DFT results

According to DFT-PBEsol, Ir2NiAg2 (R-3m, no. 166) has a computed electronic band gap of 0.0 eV.
At the DFT-HSE06 level, SrMg6In2 (P4/mmm, no. 123) shows a computed electronic band gap of 0.0 eV.
According to r²SCAN+SOC, FrLuSe2 (R-3m, no. 166) ((10-10)-plane biaxial strain: -0.8%) has a computed electronic band gap of 2.0 eV.
According to optB86b-vdW, Mg2CoZn2Cu (C2/m, no. 12) has a computed electronic band gap of 0.0 eV.
At the DFT-HSE06 level, Ba2SrPbPt2O6 (Cm, no. 8) ((010)-plane biaxial strain: +1.6%) shows a computed electronic band gap of 1.9 eV.
According to DFT-HSE06, LaYO3 (P-3m1) has a computed electronic band gap of 5.5 eV.
According to DFT-HSE06, Y2VAsO8 (I-4m2, no. 119) has a computed electronic band gap of 5.0 eV.
At the DFT-HSE06 level, Ti2RhPtZn2 (P-6m2, no. 187) shows a computed electronic band gap of 0.0 eV.